Calculated properties

We ran scalar-relativistic r²SCAN on an isolated system of one neutral neon atom and one neutral copper atom (spin-polarized (unrestricted), lowest state found) and found that its expectation value of the S² operator with the atoms 1 Å apart is 0.75, its expectation value of the S² operator with the atoms 1.1 Å apart is 0.76, its expectation value of the S² operator with the atoms 1.2 Å apart is 0.76, its expectation value of the S² operator with the atoms 1.3 Å apart is 0.76, its expectation value of the S² operator with the atoms 1.4 Å apart is 0.76 and its expectation value of the S² operator with the atoms 1.5 Å apart is 0.75. We ran scalar-relativistic r²SCAN on an isolated pair of neutral P and V atoms (lowest electronic state found, spin-unrestricted) and found that its expectation value of the S² operator with the atoms 1 Å apart is 6.01, its expectation value of the S² operator with the atoms 1.1 Å apart is 6.01, its expectation value of the S² operator with the atoms 1.2 Å apart is 6.02, its expectation value of the S² operator with the atoms 1.3 Å apart is 6.03, its expectation value of the S² operator with the atoms 1.4 Å apart is 6.04 and its expectation value of the S² operator with the atoms 1.5 Å apart is 2.02. When an isolated system of one neutral tin atom and one neutral tantalum atom (spin-polarized (unrestricted), lowest state found) is calculated with scalar-relativistic r²SCAN, the expectation value of the S² operator with the atoms 0.4 Å apart is 4.22, the expectation value of the S² operator with the atoms 0.45 Å apart is 0.75, the expectation value of the S² operator with the atoms 0.5 Å apart is 0.76, the expectation value of the S² operator with the atoms 0.6 Å apart is 0.76, the expectation value of the S² operator with the atoms 0.7 Å apart is 0.76 and the expectation value of the S² operator with the atoms 0.8 Å apart is 0.76. When an isolated system of one neutral nitrogen atom and one neutral tin atom (spin-polarized (unrestricted), lowest state found) is calculated with scalar-relativistic r²SCAN, the expectation value of the S² operator with the atoms 1 Å apart is 0.75, the expectation value of the S² operator with the atoms 1.1 Å apart is 0.76, the expectation value of the S² operator with the atoms 1.2 Å apart is 0.76, the expectation value of the S² operator with the atoms 1.3 Å apart is 0.76, the expectation value of the S² operator with the atoms 1.4 Å apart is 0.76 and the expectation value of the S² operator with the atoms 1.5 Å apart is 0.76. When an isolated system of one neutral lithium atom and one neutral nitrogen atom (spin-polarized (unrestricted), lowest state found) is calculated with scalar-relativistic r²SCAN, the expectation value of the S² operator with the atoms 1.2 Å apart is 2.01, the expectation value of the S² operator with the atoms 1.3 Å apart is 2.01, the expectation value of the S² operator with the atoms 1.4 Å apart is 2.01 and the expectation value of the S² operator with the atoms 1.5 Å apart is 2.02. When an isolated system of one neutral hydrogen atom and one neutral aluminum atom (spin-polarized (unrestricted), lowest state found) is calculated with scalar-relativistic r²SCAN, the expectation value of the S² operator with the atoms 0.05 Å apart is 2.01, the expectation value of the S² operator with the atoms 0.07 Å apart is 2.01, the expectation value of the S² operator with the atoms 0.1 Å apart is 2.01, the expectation value of the S² operator with the atoms 0.125 Å apart is 2.01, the expectation value of the S² operator with the atoms 0.15 Å apart is 2.01 and the expectation value of the S² operator with the atoms 0.2 Å apart is 2.01. When an isolated system of one neutral argon atom and one neutral manganese atom (spin-polarized (unrestricted), lowest state found) is calculated with scalar-relativistic r²SCAN, the expectation value of the S² operator with the atoms 0.2 Å apart is 0.75, the expectation value of the S² operator with the atoms 0.25 Å apart is 0.77, the expectation value of the S² operator with the atoms 0.3 Å apart is 0.77, the expectation value of the S² operator with the atoms 0.35 Å apart is 0.95, the expectation value of the S² operator with the atoms 0.4 Å apart is 0.75 and the expectation value of the S² operator with the atoms 0.45 Å apart is 0.75. We ran scalar-relativistic r²SCAN on an isolated system of one neutral niobium atom and one neutral bismuth atom (spin-polarized (unrestricted), lowest state found) and found that its expectation value of the S² operator with the atoms 0.9 Å apart is 0.00, its expectation value of the S² operator with the atoms 1 Å apart is 0.00, its expectation value of the S² operator with the atoms 1.1 Å apart is 0.00, its expectation value of the S² operator with the atoms 1.2 Å apart is 0.00, its expectation value of the S² operator with the atoms 1.3 Å apart is 2.01 and its expectation value of the S² operator with the atoms 1.4 Å apart is 2.01. We ran scalar-relativistic r²SCAN on an isolated pair of neutral Cl and Mo atoms (lowest electronic state found, spin-unrestricted) and found that its expectation value of the S² operator with the atoms 2 Å apart is 8.76. We ran scalar-relativistic r²SCAN on an isolated system of one neutral aluminum atom and one neutral phosphorus atom (spin-polarized (unrestricted), lowest state found) and found that its expectation value of the S² operator with the atoms 0.4 Å apart is 6.01, its expectation value of the S² operator with the atoms 0.45 Å apart is 0.00, its expectation value of the S² operator with the atoms 0.5 Å apart is 0.31, its expectation value of the S² operator with the atoms 0.6 Å apart is 0.00, its expectation value of the S² operator with the atoms 0.7 Å apart is 0.00 and its expectation value of the S² operator with the atoms 0.8 Å apart is 0.00. We ran scalar-relativistic r²SCAN on an isolated system of one neutral vanadium atom and one neutral lutetium atom (spin-polarized (unrestricted), lowest state found) and found that its expectation value of the S² operator with the atoms 0.7 Å apart is 0.00, its expectation value of the S² operator with the atoms 0.8 Å apart is 2.01, its expectation value of the S² operator with the atoms 0.9 Å apart is 2.01, its expectation value of the S² operator with the atoms 1 Å apart is 2.01, its expectation value of the S² operator with the atoms 1.1 Å apart is 2.00 and its expectation value of the S² operator with the atoms 1.2 Å apart is 2.01. We ran scalar-relativistic r²SCAN on an isolated system of one neutral gallium atom and one neutral bismuth atom (spin-polarized (unrestricted), lowest state found) and found that its expectation value of the S² operator with the atoms 0.8 Å apart is 0.00, its expectation value of the S² operator with the atoms 0.9 Å apart is 0.00, its expectation value of the S² operator with the atoms 1 Å apart is 0.00, its expectation value of the S² operator with the atoms 1.1 Å apart is 0.00, its expectation value of the S² operator with the atoms 1.2 Å apart is 0.00 and its expectation value of the S² operator with the atoms 1.3 Å apart is 0.00. We ran scalar-relativistic r²SCAN on an isolated system of one neutral tellurium atom and one neutral hafnium atom (spin-polarized (unrestricted), lowest state found) and found that its expectation value of the S² operator with the atoms 0.9 Å apart is 0.00, its expectation value of the S² operator with the atoms 1 Å apart is 0.00, its expectation value of the S² operator with the atoms 1.1 Å apart is 2.01, its expectation value of the S² operator with the atoms 1.2 Å apart is 2.09, its expectation value of the S² operator with the atoms 1.3 Å apart is 2.15 and its expectation value of the S² operator with the atoms 1.4 Å apart is 2.27. We ran scalar-relativistic r²SCAN on an isolated pair of neutral C and Ga atoms (lowest electronic state found, spin-unrestricted) and found that its expectation value of the S² operator with the atoms 0.4 Å apart is 0.75, its expectation value of the S² operator with the atoms 0.45 Å apart is 0.76, its expectation value of the S² operator with the atoms 0.5 Å apart is 0.76, its expectation value of the S² operator with the atoms 0.6 Å apart is 0.76, its expectation value of the S² operator with the atoms 0.7 Å apart is 0.76 and its expectation value of the S² operator with the atoms 0.8 Å apart is 0.76. When an isolated pair of neutral Kr and Ta atoms (lowest electronic state found, spin-unrestricted) is calculated with scalar-relativistic r²SCAN, the expectation value of the S² operator with the atoms 0.8 Å apart is 0.76, the expectation value of the S² operator with the atoms 0.9 Å apart is 0.76, the expectation value of the S² operator with the atoms 1 Å apart is 0.76, the expectation value of the S² operator with the atoms 1.1 Å apart is 0.75, the expectation value of the S² operator with the atoms 1.2 Å apart is 0.75 and the expectation value of the S² operator with the atoms 1.3 Å apart is 0.75. When an isolated system of one neutral nickel atom and one neutral xenon atom (spin-polarized (unrestricted), lowest state found) is calculated with scalar-relativistic r²SCAN, the expectation value of the S² operator with the atoms 2.2 Å apart is 2.01, the expectation value of the S² operator with the atoms 2.4 Å apart is 2.01, the expectation value of the S² operator with the atoms 2.6 Å apart is 2.01 and the expectation value of the S² operator with the atoms 2.8 Å apart is 2.01. When an isolated pair of neutral Co and W atoms (lowest electronic state found, spin-unrestricted) is calculated with scalar-relativistic r²SCAN, the expectation value of the S² operator with the atoms 0.7 Å apart is 8.75, the expectation value of the S² operator with the atoms 0.8 Å apart is 3.81, the expectation value of the S² operator with the atoms 0.9 Å apart is 3.83, the expectation value of the S² operator with the atoms 1 Å apart is 3.87, the expectation value of the S² operator with the atoms 1.1 Å apart is 3.78 and the expectation value of the S² operator with the atoms 1.2 Å apart is 3.76. We ran scalar-relativistic r²SCAN on an isolated system of one neutral bromine atom and one neutral mercury atom (spin-polarized (unrestricted), lowest state found) and found that its expectation value of the S² operator with the atoms 1.4 Å apart is 0.75, its expectation value of the S² operator with the atoms 1.5 Å apart is 0.75, its expectation value of the S² operator with the atoms 1.6 Å apart is 0.76, its expectation value of the S² operator with the atoms 1.8 Å apart is 0.76, its expectation value of the S² operator with the atoms 2 Å apart is 0.76 and its expectation value of the S² operator with the atoms 2.2 Å apart is 0.76. When an isolated system of one neutral neon atom and one neutral rubidium atom (spin-polarized (unrestricted), lowest state found) is calculated with scalar-relativistic r²SCAN, the expectation value of the S² operator with the atoms 0.2 Å apart is 3.75, the expectation value of the S² operator with the atoms 0.25 Å apart is 3.75, the expectation value of the S² operator with the atoms 0.3 Å apart is 3.75, the expectation value of the S² operator with the atoms 0.35 Å apart is 0.75, the expectation value of the S² operator with the atoms 0.4 Å apart is 0.75 and the expectation value of the S² operator with the atoms 0.45 Å apart is 0.75. We ran scalar-relativistic r²SCAN on an isolated system of one neutral rubidium atom and one neutral zirconium atom (spin-polarized (unrestricted), lowest state found) and found that its expectation value of the S² operator with the atoms 1.3 Å apart is 3.76, its expectation value of the S² operator with the atoms 1.4 Å apart is 3.76, its expectation value of the S² operator with the atoms 1.5 Å apart is 3.99, its expectation value of the S² operator with the atoms 1.6 Å apart is 3.87, its expectation value of the S² operator with the atoms 1.8 Å apart is 3.78 and its expectation value of the S² operator with the atoms 2 Å apart is 3.79. We ran scalar-relativistic r²SCAN on an isolated pair of neutral H and Ta atoms (lowest electronic state found, spin-unrestricted) and found that its expectation value of the S² operator with the atoms 0.7 Å apart is 2.01, its expectation value of the S² operator with the atoms 0.8 Å apart is 2.01, its expectation value of the S² operator with the atoms 0.9 Å apart is 6.00, its expectation value of the S² operator with the atoms 1 Å apart is 6.00, its expectation value of the S² operator with the atoms 1.1 Å apart is 6.01 and its expectation value of the S² operator with the atoms 1.2 Å apart is 6.01. When an isolated pair of neutral Na and Te atoms (lowest electronic state found, spin-unrestricted) is calculated with scalar-relativistic r²SCAN, the expectation value of the S² operator with the atoms 2.2 Å apart is 0.76 and the expectation value of the S² operator with the atoms 2.4 Å apart is 0.76. When an isolated pair of neutral Ca and La atoms (lowest electronic state found, spin-unrestricted) is calculated with scalar-relativistic r²SCAN, the expectation value of the S² operator with the atoms 0.6 Å apart is 3.76, the expectation value of the S² operator with the atoms 0.7 Å apart is 0.75, the expectation value of the S² operator with the atoms 0.8 Å apart is 0.75, the expectation value of the S² operator with the atoms 0.9 Å apart is 0.76, the expectation value of the S² operator with the atoms 1 Å apart is 3.76 and the expectation value of the S² operator with the atoms 1.1 Å apart is 3.77. When an isolated system of one neutral potassium atom and one neutral lutetium atom (spin-polarized (unrestricted), lowest state found) is calculated with scalar-relativistic r²SCAN, the expectation value of the S² operator with the atoms 0.7 Å apart is 0.00, the expectation value of the S² operator with the atoms 0.8 Å apart is 0.00, the expectation value of the S² operator with the atoms 0.9 Å apart is 0.00, the expectation value of the S² operator with the atoms 1 Å apart is 2.01, the expectation value of the S² operator with the atoms 1.1 Å apart is 1.01 and the expectation value of the S² operator with the atoms 1.2 Å apart is 1.01. We ran scalar-relativistic r²SCAN on an isolated system of one neutral fluorine atom and one neutral molybdenum atom (spin-polarized (unrestricted), lowest state found) and found that its expectation value of the S² operator with the atoms 1.1 Å apart is 0.76, its expectation value of the S² operator with the atoms 1.2 Å apart is 0.76, its expectation value of the S² operator with the atoms 1.3 Å apart is 0.77, its expectation value of the S² operator with the atoms 1.4 Å apart is 8.75, its expectation value of the S² operator with the atoms 1.5 Å apart is 8.75 and its expectation value of the S² operator with the atoms 1.6 Å apart is 8.76. We ran scalar-relativistic r²SCAN on an isolated system of one neutral barium atom and one neutral platinum atom (spin-polarized (unrestricted), lowest state found) and found that its expectation value of the S² operator with the atoms 0.9 Å apart is 0.00, its expectation value of the S² operator with the atoms 1 Å apart is 0.00, its expectation value of the S² operator with the atoms 1.1 Å apart is 0.00, its expectation value of the S² operator with the atoms 1.2 Å apart is 0.00, its expectation value of the S² operator with the atoms 1.3 Å apart is 0.00 and its expectation value of the S² operator with the atoms 1.4 Å apart is 0.00. When an isolated system of one neutral bromine atom and one neutral xenon atom (spin-polarized (unrestricted), lowest state found) is calculated with scalar-relativistic r²SCAN, the expectation value of the S² operator with the atoms 0.3 Å apart is 3.76, the expectation value of the S² operator with the atoms 0.35 Å apart is 0.76, the expectation value of the S² operator with the atoms 0.4 Å apart is 0.75, the expectation value of the S² operator with the atoms 0.45 Å apart is 0.75, the expectation value of the S² operator with the atoms 0.5 Å apart is 15.75 and the expectation value of the S² operator with the atoms 0.6 Å apart is 8.76. When an isolated system of one neutral boron atom and one neutral bismuth atom (spin-polarized (unrestricted), lowest state found) is calculated with scalar-relativistic r²SCAN, the expectation value of the S² operator with the atoms 0.2 Å apart is 0.26, the expectation value of the S² operator with the atoms 0.25 Å apart is 0.19, the expectation value of the S² operator with the atoms 0.3 Å apart is 0.00, the expectation value of the S² operator with the atoms 0.35 Å apart is 0.00, the expectation value of the S² operator with the atoms 0.4 Å apart is 0.00 and the expectation value of the S² operator with the atoms 0.45 Å apart is 0.00. We ran scalar-relativistic r²SCAN on a system of two uncharged Pd atoms in free space (spin-polarized (unrestricted), lowest state found) and found that its expectation value of the S² operator with the atoms 2.4 Å apart is 2.00. When an isolated system of one neutral germanium atom and one neutral bismuth atom (spin-polarized (unrestricted), lowest state found) is calculated with scalar-relativistic r²SCAN, the expectation value of the S² operator with the atoms 0.35 Å apart is 0.76, the expectation value of the S² operator with the atoms 0.4 Å apart is 3.76, the expectation value of the S² operator with the atoms 0.45 Å apart is 3.76, the expectation value of the S² operator with the atoms 0.5 Å apart is 3.76, the expectation value of the S² operator with the atoms 0.6 Å apart is 3.76 and the expectation value of the S² operator with the atoms 0.7 Å apart is 0.80. We ran scalar-relativistic r²SCAN on an isolated system of one neutral beryllium atom and one neutral copper atom (spin-polarized (unrestricted), lowest state found) and found that its expectation value of the S² operator with the atoms 0.1 Å apart is 3.75, its expectation value of the S² operator with the atoms 0.125 Å apart is 3.75, its expectation value of the S² operator with the atoms 0.15 Å apart is 3.75, its expectation value of the S² operator with the atoms 0.2 Å apart is 3.75, its expectation value of the S² operator with the atoms 0.25 Å apart is 3.75 and its expectation value of the S² operator with the atoms 0.3 Å apart is 3.75. We ran scalar-relativistic r²SCAN on an isolated system of one neutral germanium atom and one neutral xenon atom (spin-polarized (unrestricted), lowest state found) and found that its expectation value of the S² operator with the atoms 1.3 Å apart is 2.01, its expectation value of the S² operator with the atoms 1.4 Å apart is 2.01, its expectation value of the S² operator with the atoms 1.5 Å apart is 2.01, its expectation value of the S² operator with the atoms 1.6 Å apart is 2.01, its expectation value of the S² operator with the atoms 1.8 Å apart is 2.01 and its expectation value of the S² operator with the atoms 2 Å apart is 2.01.